With HSE06 (partly with r²SCAN force constants) + T-matrix and Boltzmann transport, we obtain for the point defect Pb_Si in β-silicon nitride (defect charge q = 0, n_def = 1 × 10^20 cm^-3, orientation-averaged) (remark: the same calculation in r2SCAN missed its lab check; this method makes the pure crystal's conductivity far too high) a lattice thermal conductivity at 300 K (free paths limited by boundaries to 20 nm) of 16.7 W/(m K), a lattice thermal conductivity at 300 K (free paths limited by boundaries to 100 nm) of 28.6 W/(m K) and a lattice thermal conductivity at 300 K (free paths limited by boundaries to 1000 nm) of 38.6 W/(m K).
With PW6B95-D3(BJ)//ωB97X-D3(BJ), we obtain for the encounter complex in the gas-phase protolytic reaction of Al(CH₃O)(CH₃)Cl with CH₃OH yielding Al(CH₃O)₂Cl and CH₄ (spin multiplicity 1) (remark: not checked against measurements) an enthalpy at 298 K relative to the separated reactants of -92.8 kJ/mol.
With r²SCAN with half a core hole, we obtain for an O atom (neighbours Ga at 1.80 Å (which has 4 O), In at 2.15 Å (6 O), In at 2.22 Å (6 O); 2.6 Å from the defect) at an O vacancy (charge 0; the missing O was bonded to 1 In, 2 Ga and 1 Zn; nearest metals Ga at 1.8 Å, In at 1.8 Å, Zn at 2.5 Å, Ga at 2.5 Å and Ga at 3.5 Å) in amorphous In-Ga-Zn oxide (In:Ga:Zn = 3:2:1) (1 eV broadening, energy scale calibrated to ZnO's measured peak) (remark: such values missed their lab check; a learned potential made the glass) an onset of the O K-edge absorption (where the cross-section reaches 0.25 Mb) of 531.73 eV, a centroid of the O K-edge absorption (over 528 to 548 eV) of 538.55 eV, a peak energy of the O K-edge absorption (1st of 3 peaks) of 533.9 eV, a peak energy of the O K-edge absorption (2nd of 3 peaks) of 536.8 eV and a peak energy of the O K-edge absorption (3rd of 3 peaks) of 544.6 eV.
Calculations on B substituting for Si at the Σ3 (111)[1-10] symmetric tilt grain boundary in fluorite NiSi2 (one solute atom per 0.88 nm²) with RPBE (remark: not checked against measurements) yield a Rice-Wang change in the work of separation per solute atom (negative if embrittling) (solute left where the cleavage finds it) of 0.01 eV.
Calculations on an isolated Se atom on unsupported graphene with a DV defect with r²SCAN+rVV10 (remark: barely checked against measurements) yield a binding energy (at its deepest site, against the free atom, positive if bound) of 4.92 eV.
Calculations on *CH₃CH₂I → *CH₃CHI + *H on CH₃*-precovered Ru(0001), 5.9 CH₃* nm⁻² (surface cell area 1.02 nm²) with RPBE//rev-vdW-DF2 (remark: the barrier may be too high, as the path starts above the reactants' lowest state; any barrier to entering the layer is left out) yield an energy of the transition state relative to the gas-phase reactant of 1.53 eV.
Calculations on a surface Ge atom (bonded to 3 Si, and to C of the adsorbate; 1.9 Å below the adsorbate-free surface's top heavy atom) beside reacted GaEt3 (split into C4H10ClGa (with Cl from the slab, on Cl) and C2H5 (on Ge)) on Cl-terminated Si₀.₅Ge₀.₅(100)-(2×1) (one Cl per dimer atom) (areal coverage of 0.82 per square nanometer) with r²SCAN on r²SCAN+rVV10 geometries (remark: one random arrangement of the alloy; other products may be lower) yield a Bader charge of Ge (ground state) of 0.23 e and a Bader charge of Ge (with the core hole, counting its charge) of -0.43 e.
With optB88-vdW//rev-vdW-DF2, we obtain for H loss from adsorbed CH₃OH to give CH₃O* and H* on Rh(111) after preadsorption of 1.9 C5H5 per nm² (surface cell area 1.57 nm²) (remark: not checked against measurements) a reaction energy (each species adsorbed separately) of -0.07 eV.
With r2SCAN, we obtain for the Au_Si-B_Si associate in c-silicon (spin state with total moment 1 μB for defect charge +1 and 2 μB for defect charge 0) (remark: the spin is unsure; this method missed its lab check) a transition level above valence band (+1/0) of 0.14 eV and a transition level below conduction band (+1/0) of 0.64 eV.
With r²SCAN+rVV10 on rescaled rev-vdW-DF2 geometries, we obtain for In in place of one N atom in the top plane of the N-terminated ε-TaN(10-11) surface (In relaxes off the site) (remark: the same calculation in rev-vdW-DF2 missed its lab check on pure metals; metastable, as the impurity lies lower away from the site; reference state: metastable, as a structure with a displaced host atom lies over 1 eV lower) a segregation energy (from the like site 4.8 Å deep, negative if this site is favored) of -9.32 eV.
With r²SCAN ΔSCF on r²SCAN+rVV10 geometries, we obtain for a C atom (in C4H11O3Ti; bonded to 3 H and C; one of 2 alike) of the adsorbed product of the step O-Ti(OEt)3* + H2O → O-Ti(OH)(OEt)2* + EtOH (earlier: Ti(OEt)4 monomer binds at O-H and loses OEt as EtOH) on hydroxylated anatase TiO2(001), with 4.7 terminal OH per nm² (coverage 0.78 per nm²) (remark: its lab check passed, but had no case like this; the real surface's full reconstruction is left out; the product may have lower forms) a core-level C 1s binding energy (from the vacuum level of the adsorbate-free surface, calibrated to one measured line) of 289.93 eV.
With r2SCAN, we obtain for a Zn atom (with a share of the trapped electrons; neighbours O at 1.93, 2.13 and 2.21 Å; nearest metal Ga at 2.39 Å; 1.84 Å from the defect) at an O vacancy (charge 0; the missing O was bonded to 2 Ga and 1 Zn; nearest metals Ga at 1.4 Å, Zn at 1.8 Å, Ga at 2.0 Å, Zn at 3.1 Å and Zn at 3.2 Å) in amorphous gallium zinc oxide with an atomic Ga:Zn ratio of 1:1 (remark: a learned potential made the glass) a gain of s electrons in the atom's sphere (relative to the same atom without the defect) of 0.10.
Calculations on the reaction Hf(N(CH3)2)3(Cp)* + H* → Hf(N(CH3)2)3* + CpH* on Si-terminated HfSi(210) (axes b < c < a) with r²SCAN+rVV10//rev-vdW-DF2 (remark: the same calculation in rev-vdW-DF2 missed its lab check; the path may rise further; only an estimate, as no saddle converged) yield an activation barrier from the separately adsorbed reactants of 0.56 eV.
With TASK on r²SCAN geometries, we obtain for P-doped ZnSe (F-43m, 3.4×10²⁰ cm⁻³, 1.56% of Se sites substituted) (periodic neutral impurities, r2SCAN lattice of the undoped host, spin-orbit coupling neglected) (remark: not checked against measurements) a Fermi level below the valence band edge (undoped host with as many holes in jellium) of 0.092 eV.
With harmonic transition-state theory on RPBE//rev-vdW-DF2, we obtain for bond scission in adsorbed Ti(CH₃) yielding Ti(CH₂)* + H* on the Si/Ti-terminated (131) plane of the C54 polymorph of TiSi₂ (Miller indices for a < b < c) a log10 of the forward rate constant in s⁻¹ (200 °C) of 1.9, a log10 of the forward rate constant in s⁻¹ (300 °C) of 3.7, a log10 of the forward rate constant in s⁻¹ (400 °C) of 5.0 and a log10 of the backward rate constant in s⁻¹ (300 °C, per site at unit coverages) of 10.3.
With one-shot HSE06 on r²SCAN+rVV10 orbitals and geometries, we obtain for a vacuum-separated HfO₂ (011) slab containing 8 cation planes and constructed from the non-centrosymmetric orthorhombic structure (space group Pca2_1) (polar axis ∥ c, double-sided H₂O adsorption at 4 per 37 Å² per face) (remark: not checked against measurements; the bare film is only metastable; some molecules are loosely bound and turn easily; sensitive to the arrangement of H) a change in ionisation energy from the bare film (from the bulk band edge, mean of both faces) of -0.12 eV.
Calculations on Pt on Sn's site in rutile SnO2 in P42/mnm (net spin 1 μB at charge +1 and 0 μB at charge 0) with HISS (remark: such values missed their lab check) yield an emission width at 0 K (electron capture at charge +1) of 0.55 eV.
With PBEsol at r²SCAN's lattice, we obtain for the Si_La-V_O associate in A-type lanthanum oxide (charge +1, at a 4-fold site of O, C1 but nearly Cs symmetry, local vibrational mode: the 2nd highest of 3) (remark: its lab check passed, but had no case like this) a harmonic wavenumber of 660 cm-1.
Calculations on the Ag_Zn-V_Zn associate in zincblende zinc sulfide (ground-state configuration in each charge state) with DD-r²SCAN (remark: not checked against measurements) yield a lowest principal value of the elastic dipole (positive if it expands the crystal) (charge -1, Fermi level at the valence band top) of -5.6 eV, a middle principal value of the elastic dipole (positive if it expands the crystal) (charge -1, Fermi level at the valence band top) of 3.9 eV and a highest principal value of the elastic dipole (positive if it expands the crystal) (charge -1, Fermi level at the valence band top) of 4.6 eV.
Calculations on an N atom (in C4H13N2OTi; bonded to 2 C and Ti, and to Ta of the surface) of the adsorbed product of the step O-Ti(NMe2)3* + H2O → O-Ti(NMe2)2(OH)* + HNMe2 (earlier: Ti(NMe2)4 binds at O-H and loses NMe2 as HNMe2) on a-Ta₂O₅ (4.7 OH/nm²) (areal coverage of 0.79 per square nanometer) with HSE06 ΔSCF on r²SCAN+rVV10 geometries (remark: its lab check passed, but had no case like this; one small patch, and a learned potential made the glass; the surface is metastable, as it has a lower form; the product may have lower forms) yield a core-level N 1s binding energy (from the vacuum level of the adsorbate-free surface, calibrated to one measured line) of 402.73 eV.
Calculations on a C atom (in C8H21N2Sn; bonded to 3 H and C; one of 3 alike) of the adsorbed product of the step O-H* + Sn(tBu)(NMe2)3 → O-Sn(tBu)(NMe2)2* + HNMe2 on α-cristobalite SiO2(101) with 4.9 single silanols per nm² (coverage 0.61 per nm²) with HSE06 ΔSCF on r²SCAN+rVV10 geometries (remark: its lab check passed, but had no case like this; the product may have lower forms) yield a core-level C 1s binding energy (from the vacuum level of the adsorbate-free surface, calibrated to one measured line) of 290.60 eV.
With r²SCAN+rVV10, we obtain for a 6-atom Bi cluster on monolayer 1T-PtSe2 (unreacted with the surface) (remark: this method missed its lab check) an energy of the heaped or upright form less the flat-lying form of -1.95 eV.
With r²SCAN+rVV10, we obtain for the reaction OH* + MeOH → OMe* + H2O (surface group's replacement) on β-Ga₂O₃(010), hydroxylated, terminal OH 5.8 nm⁻², bridging OH 5.8 nm⁻² (1.37 nm² surface cell) a length of the new Ga-O bond in the product of 1.86 Å.
With PBEsol on rescaled r²SCAN geometries, we obtain for a free-standing 2.34 nm thick (001) film of TaAs in I41md (16 atomic layers, unlike faces with the top one Ta-terminated) (remark: a lower magnetic state may have been missed; the relaxation wasn't fully converged) a largest atomic magnetic moment of 0.50 μB, a lowest atomic magnetic moment (negative if opposed to the largest) of 0.00 μB and a net sum of the atomic magnetic moments (per 16-atom cell) of 0.52 μB.